{"formula": "titanium zinc nitride (Ti3Zn2N)", "sg": "No. 213", "case": "(001) face, 8.4-Å-thick slab", "xc": "r2SCAN meta-GGA", "average DOS within approximately ±0.2 eV of the Fermi level [states/eV per atom]": 0.951}
{"formula": "ScZr2P", "sg": "Cmcm", "case": "(010) surface, 10.4 Å film", "xc": "HSE06 hybrid DFT", "average DOS within approximately ±0.2 eV of the Fermi level [states/eV per atom]": 0.739}
{"formula": "hafnium indium nitride (Hf6InN)", "sg": "No. 148", "case": "(11-20) face, 4.2-Å-thick slab", "xc": "HSE06 hybrid DFT", "average DOS within approximately ±0.2 eV of the Fermi level [states/eV per atom]": 0.640}
{"formula": "Ru-Cu-Al compound RuCuAl3", "sg": "No. 107", "case": "(110) face, 4.4-Å-thick slab", "xc": "r2SCAN meta-GGA", "remark": "doubtful", "average DOS within approximately ±0.2 eV of the Fermi level [states/eV per atom]": 0.460}
{"formula": "Ti5Co6Ni", "sg": "Immm", "case": "(001) surface, 5.9 Å film", "xc": "HSE06 hybrid DFT", "average DOS within approximately ±0.2 eV of the Fermi level [states/eV per atom]": 0.719}
{"formula": "Pt-Ga compound Pt3Ga", "sg": "No. 140", "case": "(101) face, 6.7-Å-thick slab", "xc": "HSE06 hybrid DFT", "average DOS within approximately ±0.2 eV of the Fermi level [states/eV per atom]": 0.533}
{"formula": "nickel bismuth telluride (Ni3Bi2Te2)", "sg": "No. 12", "case": "(110) face, 11.3-Å-thick slab", "xc": "DFT (PBEsol)", "average DOS within approximately ±0.2 eV of the Fermi level [states/eV per atom]": 0.552}
{"formula": "Ti-Pt-Zn compound Ti4PtZn", "case": "slab cut parallel to the (101) plane, thickness ~9 Å, Nb replacing the outermost Ti atoms", "xc": "r2SCAN meta-GGA", "average DOS within approximately ±0.2 eV of the Fermi level [states/eV per atom]": 0.941}
{"formula": "Co-Pd-Al compound Co2PdAl3", "sg": "No. 123", "xc": "HSE06 hybrid DFT", "average DOS within approximately ±0.2 eV of the Fermi level [states/eV per atom]": 0.156}
{"formula": "Sc-Zn-Sn compound Sc2Zn2Sn", "case": "slab cut parallel to the (100) plane, thickness ≈ 10 Å, indices referred to the ordered cell", "xc": "r2SCAN meta-GGA", "average DOS within approximately ±0.2 eV of the Fermi level [states/eV per atom]": 0.640}
{"formula": "Au-Pd-In-Sn compound AuPd2InSn2", "sg": "No. 164", "case": "(10-10) face, 15.9-Å-thick slab", "xc": "HSE06 hybrid DFT", "average DOS within approximately ±0.2 eV of the Fermi level [states/eV per atom]": 0.390}
{"formula": "U-Pt-Sn compound UPt2Sn", "sg": "No. 194", "case": "(11-20) face, 6.2-Å-thick slab", "xc": "DFT (PBEsol)", "average DOS within approximately ±0.2 eV of the Fermi level [states/eV per atom]": 1.868, "spin polarisation in the vicinity of the Fermi level [%]": 39.38, "highest spin moment of any atom [Bohr magnetons]": 1.953}
{"formula": "Mn2CoSb", "sg": "F-43m", "case": "(110) surface, 6.3 Å film", "xc": "HSE06 hybrid DFT", "average DOS within approximately ±0.2 eV of the Fermi level [states/eV per atom]": 0.172, "spin polarisation in the vicinity of the Fermi level [%]": 25.34, "highest spin moment of any atom [Bohr magnetons]": 4.239}
{"formula": "scandium hafnium tin carbide (Sc3HfSn2C2)", "sg": "No. 156", "xc": "DFT (PBEsol)", "average DOS within approximately ±0.2 eV of the Fermi level [states/eV per atom]": 0.342, "modulus of rigidity (Hill average) [GPa]": 77.33, "E_Hill [GPa]": 188.3, "elastic stiffness c11 [GPa]": 227.3, "elastic stiffness c12 [GPa]": 62.69, "elastic stiffness c13 [GPa]": 52.15}
{"formula": "Ir-Pt compound Ir2Pt", "sg": "No. 63", "xc": "DFT (PBEsol)", "average DOS within approximately ±0.2 eV of the Fermi level [states/eV per atom]": 1.155}
{"formula": "Ag2CuSnTe4", "sg": "I-42m", "xc": "BEEF-vdW", "average DOS within approximately ±0.2 eV of the Fermi level [states/eV per atom]": 0.465}
{"formula": "IrCu3", "sg": "P63/mmc", "case": "(10-10) surface, 13.4 Å film", "xc": "optB88-vdW", "average DOS within approximately ±0.2 eV of the Fermi level [states/eV per atom]": 0.965}
{"formula": "Zr3CoGe2", "sg": "Pnma", "case": "(001) surface, 10.4 Å film", "xc": "HSE06 hybrid DFT", "average DOS within approximately ±0.2 eV of the Fermi level [states/eV per atom]": 0.547}
{"formula": "tantalum molybdenum gallium carbide (Ta3MoGa2C2)", "sg": "No. 156", "case": "(11-20) face, 4.6-Å-thick slab", "xc": "r2SCAN meta-GGA", "average DOS within approximately ±0.2 eV of the Fermi level [states/eV per atom]": 0.469}
{"formula": "Ir-Pt-Sn compound IrPtSn4", "sg": "No. 123", "case": "(101) face, 14.8-Å-thick slab", "xc": "BLYP", "average DOS within approximately ±0.2 eV of the Fermi level [states/eV per atom]": 0.299}
{"formula": "Mo2 S3 Se3 V1", "sg": "No. 8", "case": "ultrathin sheet, thickness of 2 layers", "xc": "DFT-LDA", "average DOS within approximately ±0.2 eV of the Fermi level [states/eV per atom]": 0.435}
{"formula": "Au-Cu-Sn compound AuCuSn3", "sg": "No. 2", "xc": "MVS", "average DOS within approximately ±0.2 eV of the Fermi level [states/eV per atom]": 0.405}
{"formula": "titanium gallium nitride (Ti3Ga2N)", "sg": "No. 213", "case": "(001) face, 10.2-Å-thick slab", "xc": "r2SCAN+rVV10", "average DOS within approximately ±0.2 eV of the Fermi level [states/eV per atom]": 0.669}
{"formula": "Ti-Ru-Rh compound Ti5Ru4Rh", "sg": "No. 123", "case": "(110) face, 4.3-Å-thick slab", "xc": "HSE12", "average DOS within approximately ±0.2 eV of the Fermi level [states/eV per atom]": 0.457}